DFT results

The initial uptake of bis(ethylcyclopentadienyl)ruthenium after the inhibitor bis(dimethylamino)dimethylsilane (100 Pa; a full layer wherever it stays) on TiN(111), with a full layer of O in the places of the next N, and H on one O in three versus methylated amorphous SiO2 (a model of SiOCH), with 2.8 Si-CH3 and 1.4 OH per nm² (P_prec = 10 Pa) was studied in transition-state theory on optB88-vdW//r2SCAN+rVV10 (no better than guessing on published processes) (remark: r2SCAN+rVV10 missed its lab check on sticking probabilities; first steps on ideal surfaces, not a film's selectivity; one patch of a glass that a learned potential made; the limits are for a further step that takes 1 s or no time; the slab may have a lower form; this approach missed its lab check on selectivity; uptake on SiOCH may be too high; uptake on oxidised TiN is rough), where its lower bound on log10 of the oxidized TiN:SiOCH uptake-rate ratio at 150 °C equals 11.2 and its upper bound of the log10 uptake-rate ratio of oxidised TiN to SiOCH at 150 °C equals 23.4.